Co$_{5}$GaAl$_{4}$ intermetallic in P4/mmm
functional: r2SCAN
formation energy: -0.47 eV per atom

ZrTa$_{3}$C$_{4}$ (zirconium tantalum carbide) in I4/mmm, neutral C-site vacancy (VC) (next to 4 Ta and 2 Zr), 32-atom cell
functional: r2SCAN
density of states within about 0.4 eV of the Fermi level: 0.298 states/eV per atom

V$_{5}$P$_{3}$ (vanadium phosphide) in P6$_{3}$/mcm, P-site Sb (Sb$_{\mathrm{P}}$), 1 in 12
functional: HSE06
substitution energy: 3.47 eV

YIr$_{3}$B$_{2}$ (yttrium iridium boride) in P6/mmm, B-site S (SB), 1 in 12
functional: r2SCAN
density of states within about 0.4 eV of the Fermi level: 0.306 states/eV per atom

Ti$_{3}$FeCoZn intermetallic in I4/mmm
functional: PBEsol
remark: doubtful: the cell and its end members may not have kept one structure
energy of mixing from Ti3Fe2Zn and Ti3Co2Zn in the P4/mmm structure: 2.033 meV/atom

TaTiMoPt intermetallic in I4/mmm
functional: PBEsol
longitudinal speed of sound in a polycrystal: 4.958 km/s
transverse speed of sound in a polycrystal: 2.421 km/s
elastic Debye temperature: 322.3 K

Pd2Ni in I4/mmm, (001) surface, 5.4 Å film
functional: HSE06
calculated band gap: 0.00 eV

ZrTi$_{2}$Ni$_{9}$ intermetallic in R$\bar{3}$m, (0001)-oriented surface, 18.7 Å film
functional: HSE12s
remark: doubtful: it includes the strain energy of another functional's geometry
surface energy: 2.25 J/m²

CaRuRhC2 in I-4m2, (100) surface, 3.7 Å film
functional: SOGGA
remark: doubtful
work function: 4.72 eV

alpha-MnMoO4 in C2/m, Ga substituting for Mn (site 2 of 2), 1 in 4
functional: M11
remark: not the ground state; doubtful
calculated widest gap near the Fermi level: 5.499 eV
calculated gap between filled and empty levels: 5.499 eV
net spin moment of the cell: 14 μB
largest spin moment on one atom: 4.749 μB

RbNa2Bi in Fm-3m, (110) surface, 14.1 Å film
functional: HISS
electron affinity: 2.77 eV

Ta$_{4}$W intermetallic, (100) surface slab, about 7 Å thick ({210} on the underlying cubic axes), with V for the outermost Ta
functional: PBEsol
density of states within about 0.2 eV of the Fermi level: 1.176 states/eV per atom

HfSTe in P2/m
functional: r2SCAN+D3(BJ)
lattice constant a: 6.516 Å
lattice constant b: 3.762 Å
lattice constant c: 6.545 Å
density: 7.045 g/cm³
mean distance to the nearest neighbour: 2.647 Å
mean distance from S to its 3 nearest neighbours: 2.545 Å

silicon dioxide in I$\bar{4}$2d, Si-site Fe (FeSi), 12.5% Fe
functional: r2SCAN
net spin moment of the cell: 4 μB
largest spin moment on one atom: 3.096 μB

Co$_{6}$Ga$_{5}$Ge (cobalt gallium germanide) in Cmmm, neutral Co-site vacancy (VCo) (next to 6 Co, 6 Ga and 2 Ge), 36-atom cell
functional: PBEsol
density of states within about 0.4 eV of the Fermi level: 0.588 states/eV per atom
spin polarisation near the Fermi level: 4.23 %
net spin moment of the cell: 1.576 μB
largest spin moment on one atom: 0.427 μB

PbB$_{2}$Se$_{4}$ in I422, (100)-oriented surface, 7.4 Å film
functional: TASK
ionization energy: 5.82 eV

Ti$_{2}$NbC$_{2}$N in I4mm, (110)-oriented surface, 13.0 Å film
functional: r2SCAN+rVV10
density of states within about 0.2 eV of the Fermi level: 0.350 states/eV per atom

ScAlTa$_{2}$O$_{8}$ (scandium aluminum tantalum oxide) in P2/m, Al-site Zn (ZnAl), 1 in 4
functional: r2SCAN+D3(BJ)-ATM
calculated widest gap near the Fermi level: 2.888 eV
calculated gap between filled and empty levels: 0.000 eV

YNb$_{17}$C$_{9}$ (yttrium niobium carbide) in R3m
functional: optB88-vdW
density of states within about 0.4 eV of the Fermi level: 0.576 states/eV per atom

CdI2-type palladium ditelluride, Te-site Cl (ClTe), 1 in 36
functional: r2SCAN
density of states within about 0.4 eV of the Fermi level: 0.468 states/eV per atom

ZrNb$_{2}$N$_{3}$ (zirconium niobium nitride) in P$\bar{6}$m2, N-site O (ON) (site 1 of 3), 1 in 24
functional: OFR2
remark: doubtful: it includes the strain energy of another functional's geometry
substitution energy: -1.04 eV

Sr$_{2}$AuZn$_{3}$ intermetallic in Fmmm, neutral Zn-site vacancy (VZn) (site 2 of 2), 36-atom cell, from the pure elements
functional: r2SCAN+SOC
remark: doubtful: it includes the strain energy of another functional's geometry
formation energy: 0.77 eV

Ti$_{4}$Pt$_{4}$AlInSb$_{2}$ in I$\bar{4}$
functional: r2SCAN
onset of strong absorption (10 per μm): 1.547 eV
reflectance at 589 nm: 55.99 %
refractive index at 589 nm: 4.780
extinction coefficient at 589 nm: 3.168
refractive index at 193 nm: 1.660
extinction coefficient at 193 nm: 2.391

CdI2-type tin(IV) selenide, Sn-site Hf (HfSn), 16.7% Hf
functional: HSE06+D3
lattice constant a: 3.807 Å
lattice constant c: 6.383 Å
mean distance from the doped site to its 6 nearest neighbours: 2.691 Å
change in volume per atom: 0.331 %

SnGe$_{2}$Se$_{2}$Te in Cmc2$_{1}$, (100)-oriented surface, 8.7 Å film
functional: N12-SX
electron affinity: 3.58 eV

Ca$_{2}$LaYGa$_{4}$Si$_{4}$ in C2/m
functional: SG4
density of states within about 0.4 eV of the Fermi level: 0.358 states/eV per atom

RbTiSe$_{2}$ (rubidium titanium selenide) in C2/c, (001)-oriented surface, 11.0 Å film
functional: r2SCAN
magnetic moment: 0.25 μB per atom

Pd$_{6}$SnSb$_{2}$ (palladium tin antimonide) in P$\bar{6}$2m
functional: HSE06
density of states within about 0.2 eV of the Fermi level: 0.295 states/eV per atom

Sr2Ca in I4/mmm, (110) surface, 8.7 Å film
functional: r2SCAN
mean distance to the nearest neighbour: 4.008 Å
distance between the film's outermost nuclei: 6.048 Å
shortest distance between two atoms: 3.930 Å

CaRuFeSi$_{2}$ (calcium ruthenium iron silicide) in I$\bar{4}$m2
functional: AM05
density of states within about 0.4 eV of the Fermi level: 0.758 states/eV per atom

Co$_{3}$Ni$_{3}$Cu intermetallic in P6$_{3}$/m, (10$\bar{1}$0)-oriented surface, 11.3 Å film
functional: mBEEF
work function: 4.42 eV

TiAu$_{2}$ intermetallic in I4/mmm, Ti-site Sn (SnTi), 20% Sn
functional: PBEsol+DMFT
largest lasting moment of a d shell in the paramagnet: 0.390 μB
largest instantaneous moment of a d shell: 1.684 μB